CH₃CH₂I adsorbed on the Mo(110) surface precovered with 2.7 × 10^14 CH₂CHCH₂/cm², supercell area of 1.12 nm² / rev-vdW-DF2 / closest I(ads)–Mo(surf) contact 2.82 angstrom / longest C–H bond in the adsorbed species 1.11 angstrom / C–C bond distance in the adsorbate 1.50 angstrom / carbon–iodine bond length in the adsorbate 2.42 angstrom